Within binary-encounter-Bethe (BEB) theory on G0W0 levels//ωB97X-D3(BJ), gaseous ZrCl4(CO) (name: carbonyltetrachlorozirconium) (remark: not checked against measurements) is found to have a total electron impact ionisation cross-section at 12 eV of 0.0553 Å², a total electron impact ionisation cross-section at 15 eV of 2.55 Å², a total electron impact ionisation cross-section at 20 eV of 7.40 Å², a total electron impact ionisation cross-section at 30 eV of 14.0 Å², a total electron impact ionisation cross-section at 50 eV of 19.2 Å² and a total electron impact ionisation cross-section at 70 eV of 20.2 Å². Within binary-encounter-Bethe (BEB) theory on G0W0 levels//ωB97X-D3(BJ), gaseous GeCl(NH2) (name: amidochlorogermanium) (remark: not checked against measurements) is found to have a total electron impact ionisation cross-section at 12 eV of 0.566 Å², a total electron impact ionisation cross-section at 15 eV of 2.13 Å², a total electron impact ionisation cross-section at 20 eV of 4.50 Å², a total electron impact ionisation cross-section at 30 eV of 7.59 Å², a total electron impact ionisation cross-section at 50 eV of 9.79 Å² and a total electron impact ionisation cross-section at 70 eV of 10.0 Å².